First-principles data

Task: estimate the HISS result for oxygen vacancy near the a-HfO2/a-In2O3 interface (in the amorphous In2O3, 1.3 Å away from interface 1) (remark: one site in one model; one charge is only metastable; the glass itself may hold the carrier; a nearby site is lower; a lower state of another sort isn't counted; a lower structure may be missing; the same calculation in HSE06 missed its lab check).
Answer: transition level above valence band of amorphous In2O3 (+2/0) 3.81 eV